First-principles data

Q: What does HSE06 give for the (11-20) face of GaZr$_{2}$ (P6$_{3}$/mmc, No. 194) (9.6 Å thick film) (remark: doubtful: it includes the strain energy of another functional's geometry)?
A: The surface energy per unit area is 1.75 J/m^2.

Task: estimate the PET-MAD-S 1.6 (machine-learned potential) result for the (11-20) face of palladium(II) selenide (PdSe) (R3m, No. 160) (5.3 Å thick film).
Answer: surface energy per unit area 0.40 J/m^2

Task: estimate the HSE06 result for the (110) face of Te$_{4}$Tl$_{4}$Zr (C2/m, No. 12) (8.1 Å thick film).
Answer: surface energy per unit area 0.26 J/m^2

Task: estimate the HSE06 result for the (10-10) face of CoSn (P6$_{3}$/mmc, No. 194) (6.7 Å thick film) (remark: doubtful: it includes the strain energy of another functional's geometry).
Answer: surface energy per unit area 1.38 J/m^2

Q: What does MACE-MPA-0+D3(BJ) (machine-learned potential) give for the (110) face of double perovskite barium holmium niobate (11.9 Å thick film)?
A: The surface energy per unit area is 1.57 J/m^2.

Q: What does LDA give for the (010) face of As$_{6}$La$_{5}$Y (C2/m, No. 12) (12.8 Å thick film) (remark: doubtful: it includes the strain energy of another functional's geometry)?
A: The surface energy per unit area is 1.29 J/m^2.

Q: What does PBEsol give for the (010) face of As$_{2}$BIn$_{3}$Sb$_{2}$ (Cm, No. 8) (4.2 Å thick film)?
A: The surface energy per unit area is 0.41 J/m^2.

Task: estimate the r2SCAN+SOC result for the (10-10) face of Pd$_{6}$ScSn$_{2}$ (P-62m, No. 189) (12.9 Å thick film) (remark: doubtful: it includes the strain energy of another functional's geometry).
Answer: surface energy per unit area 1.22 J/m^2

Q: What does r2SCAN+SOC give for the (010) face of SbSc$_{3}$Se$_{2}$ (C2/c, No. 15) (5.9 Å thick film) (remark: doubtful: it includes the strain energy of another functional's geometry)?
A: The surface energy per unit area is 0.92 J/m^2.

Q: What does r2SCAN give for the (100) face of Hf$_{2}$MoPtSi$_{2}$ (Pmn2$_{1}$, No. 31) (11.1 Å thick film)?
A: The surface energy per unit area is 2.46 J/m^2.

Q: What does SOGGA give for the (110) face of La$_{4}$Pd$_{2}$Sn$_{5}$ (C2/m, No. 12) (8.6 Å thick film) (remark: doubtful: it includes the strain energy of another functional's geometry)?
A: The surface energy per unit area is 1.22 J/m^2.

Q: What does HSE06 give for the (110) surface of RuPd5GeSi2 (Amm2) (6.9 Å film) (remark: doubtful: it includes the strain energy of another functional's geometry)?
A: The surface energy per unit area is 1.55 J/m^2.

Task: estimate the rev-vdW-DF2 result for the (010) face of PdPtSe$_{3}$Te (Pc, No. 7) (12.0 Å thick film) (remark: doubtful: it includes the strain energy of another functional's geometry).
Answer: surface energy per unit area 0.77 J/m^2

Task: estimate the SevenNet-0 (machine-learned potential) result for the (100) face of Ba$_{2}$FO$_{3}$Y (P4/nmm, No. 129) (6.5 Å thick film).
Answer: surface energy per unit area 0.66 J/m^2

Q: What does r2SCAN give for the (100) face of Fe$_{5}$Ni$_{7}$ (C2/m, No. 12) (10.5 Å thick film)?
A: The surface energy per unit area is 2.49 J/m^2.

Q: What does vdW-DF2 give for the (11-20) surface of AuAg3In (R3m) (10.4 Å film) (remark: doubtful: it includes the strain energy of another functional's geometry)?
A: The surface energy per unit area is 0.30 J/m^2.

Task: estimate the PBEsol result for the (100) face of NiP$_{2}$Zr (P4/nmm, No. 129) (5.4 Å thick film).
Answer: surface energy per unit area 1.84 J/m^2

Q: What does r2SCAN give for the (110) surface of Nb2Mo3 (P4/mmm) (4.5 Å film)?
A: The surface energy per unit area is 2.82 J/m^2.

Q: What does LDA give for the (001) face of Co$_{2}$Mn$_{3}$ (C2/c, No. 15) (8.7 Å thick film) (remark: doubtful: it includes the strain energy of another functional's geometry)?
A: The surface energy per unit area is 4.72 J/m^2.

Task: estimate the r2SCAN result for the (101) surface of Ta2NbAl2 (P4/mbm) (12.4 Å film).
Answer: surface energy per unit area 2.61 J/m^2

Task: estimate the HSE06 result for the (110) face of Pd$_{4}$Zn$_{5}$Zr (P4/mmm, No. 123) (4.3 Å thick film) (remark: doubtful: it includes the strain energy of another functional's geometry).
Answer: surface energy per unit area 1.29 J/m^2

Task: estimate the PET-MAD-S 1.6 (machine-learned potential) result for the (010) face of CCsNSe (Pnma, No. 62) (6.3 Å thick film).
Answer: surface energy per unit area 0.12 J/m^2

Task: estimate the GAM result for the (110) surface of InAl5 (P4/mmm) (8.3 Å film).
Answer: surface energy per unit area 1.37 J/m^2

Q: What does SevenNet-0 (machine-learned potential) give for the (10-11) face of Hf$_{6}$Zn$_{7}$ (R-3m, No. 166) (8.8 Å thick film)?
A: The surface energy per unit area is 1.59 J/m^2.